First-principles data

formula & symmetry & system & method & remark & density of states N(E) averaged over approximately EF ± 0.2 eV [states/eV per atom] & spin polarisation of the electronic states near the Fermi level [%] & largest local spin magnetic moment μ_spin [μ_B] \\
\hline
Ni4Co3Fe3 & P4mm & +2% uniaxial deformation along [001] & PBEsol & doubtful & 1.034 & -38.65 & 2.677 \\